Simulation summary

When a neutral sulfur monovacancy (site 2 of 3) in NbWS3Se (P3m1) (24-atom cell, from the pure elements) is calculated with SevenNet-0 (machine-learned potential) (remark: doubtful: it includes the strain energy of another functional's geometry), the ΔEf is 2.9 eV.